First-principles data

Formula & Space group & Method & Result \\
\hline
HfNb15 & Pm-3m & r2SCAN meta-GGA & ⟨q_Bader⟩(Hf) 0.68 e; ⟨q_Bader⟩(Nb) -0.05 e \\
CuPd2S4 & Cmmm & r2SCAN meta-GGA & ⟨q_Bader⟩(Cu) 0.61 e; ⟨q_Bader⟩(Pd) 0.57 e; ⟨q_Bader⟩(S) -0.44 e \\
Ca₆SbAs₂I₃ & C2/m & r2SCAN+rVV10 & ⟨q_Bader⟩(Ca) 1.45 e; ⟨q_Bader⟩(Sb) -1.98 e; ⟨q_Bader⟩(As) -2.04 e; ⟨q_Bader⟩(I) -0.87 e \\
NbVWRu & F4̄3m & r2SCAN meta-GGA & ⟨q_Bader⟩(Nb) 0.95 e; ⟨q_Bader⟩(V) 0.97 e; ⟨q_Bader⟩(W) -0.70 e; ⟨q_Bader⟩(Ru) -1.22 e \\
SrLaMo₂O₈ & I4̄ & r2SCAN+U & ⟨q_Bader⟩(Sr) 1.68 e; ⟨q_Bader⟩(La) 2.26 e; ⟨q_Bader⟩(Mo) 2.66 e; ⟨q_Bader⟩(O) -1.16 e \\
WBr₂Cl₂ & C2/m & r2SCAN+U+rVV10 & ⟨q_Bader⟩(W) 1.94 e; ⟨q_Bader⟩(Br) -0.43 e; ⟨q_Bader⟩(Cl) -0.54 e \\
SrScIn₄O₈ & R3m & r2SCAN meta-GGA & ⟨q_Bader⟩(Sr) 1.59 e; ⟨q_Bader⟩(Sc) 2.11 e; ⟨q_Bader⟩(In) 1.78 e; ⟨q_Bader⟩(O) -1.35 e \\
Nb₃C₂P & P6₃/mmc & r2SCAN meta-GGA & ⟨q_Bader⟩(Nb) 1.65 e; ⟨q_Bader⟩(C) -1.84 e; ⟨q_Bader⟩(P) -1.27 e \\
Mn3FeN & Pm-3m & r2SCAN meta-GGA & ⟨q_Bader⟩(Mn) 0.63 e; ⟨q_Bader⟩(Fe) -0.24 e; ⟨q_Bader⟩(N) -1.64 e \\
C₁₅H₁₄O₃ & Pc & r2SCAN+rVV10 & ⟨q_Bader⟩(C) 0.17 e; ⟨q_Bader⟩(H) 0.06 e; ⟨q_Bader⟩(O) -1.16 e \\
NiIr₄In₅ & P4/mmm & r2SCAN meta-GGA & ⟨q_Bader⟩(Ni) -0.34 e; ⟨q_Bader⟩(Ir) -0.91 e; ⟨q_Bader⟩(In) 0.80 e \\
ScIr₆Ga₅ & Immm & r2SCAN meta-GGA & ⟨q_Bader⟩(Sc) 1.60 e; ⟨q_Bader⟩(Ir) -0.96 e; ⟨q_Bader⟩(Ga) 0.83 e \\
Rb₃Na₂NpO₆ & C2/m & r2SCAN meta-GGA & ⟨q_Bader⟩(Rb) 0.83 e; ⟨q_Bader⟩(Na) 0.88 e; ⟨q_Bader⟩(Np) 2.86 e; ⟨q_Bader⟩(O) -1.18 e \\
Cr₂B₃ & Cmcm & r2SCAN meta-GGA & ⟨q_Bader⟩(Cr) 0.99 e; ⟨q_Bader⟩(B) -0.66 e \\
InS & I4/mmm & r2SCAN meta-GGA & ⟨q_Bader⟩(In) 1.02 e; ⟨q_Bader⟩(S) -1.02 e \\
C₁₅H₁₃F & Cc & r2SCAN+rVV10 & ⟨q_Bader⟩(C) 0.00 e; ⟨q_Bader⟩(H) 0.05 e; ⟨q_Bader⟩(F) -0.69 e \\